Simulation summary

r2SCAN+U gives In2CrWO8 (Cmmm, #65) a magnetic moment of 0.00 μB per atom. r2SCAN+U predicts that CuRuO3 (Im-3, #204) has a magnetic moment of 0.30 μB per atom. r2SCAN+U predicts that ZnNi4O5 (C2/m, #12) has a magnetic moment of 0.00 μB per atom. r2SCAN meta-GGA predicts that ScZr2Co (P4mm, #99) has a magnetic moment of 0.20 μB per atom. r2SCAN meta-GGA gives Fe2Rh4InGa (P4/mmm) a magnetic moment of 1.12 μB per atom. r2SCAN meta-GGA gives Sc2Ni9Sn (P4/mmm, #123) a magnetic moment of 0.11 μB per atom. r2SCAN meta-GGA predicts that Ti6TaIn3 (P2_1/m, #11) has a magnetic moment of 0.22 μB per atom. r2SCAN meta-GGA predicts that Y2MoRu3 (R-3m, #166) has a magnetic moment of 0.13 μB per atom. r2SCAN+rVV10 predicts that AmBrCl (Pnma, #62) has a magnetic moment of 2.33 μB per atom. r2SCAN+U gives LiW6CCl18 (P1, #1) a magnetic moment of 0.00 μB per atom. r2SCAN meta-GGA gives K3Ba2AmO6 (C2/m, #12) a magnetic moment of 0.33 μB per atom. r2SCAN+rVV10 predicts that CsNpSiS4 (P-1, #2) has a magnetic moment of 0.00 μB per atom. r2SCAN+U predicts that MgZnNiF6 (P-31c, #163) has a magnetic moment of 0.00 μB per atom. r2SCAN meta-GGA predicts that Hf2VPd9 (P4/mmm, #123) has a magnetic moment of 0.15 μB per atom. r2SCAN+U predicts that CuMoO4 (P2_1/c, #14) has a magnetic moment of 0.00 μB per atom. r2SCAN meta-GGA predicts that Cr5Al (Cmmm, #65) has a magnetic moment of 0.50 μB per atom.